Simulation summary

wurtzite SiGe (space group P63mc), +1.5% biaxial strain in the (0001) plane by PET-OMAD-S (machine-learned potential) => E_strain 5.080 meV per atom, average of the two in-plane principal stresses (tension taken as positive) 2.492 GPa
cubic strontium titanium oxide, +2.4% equibiaxial strain in (001) by rigid-ion Morse (force field) => E_strain 10.33 meV per atom, average of the two in-plane principal stresses (tension taken as positive) 5.495 GPa
Cs2CuF6 (space group Fm-3m), -3% biaxial strain in the (001) plane by PET-OMat-S (machine-learned potential) => E_strain 0.454 meV per atom, average of the two in-plane principal stresses (tension taken as positive) -0.353 GPa
ZrTaC2 (space group Pmm2), -0.75% biaxial strain in the (001) plane by SevenNet-l3i5 (machine-learned potential) => E_strain 2.273 meV per atom, average of the two in-plane principal stresses (tension taken as positive) -4.027 GPa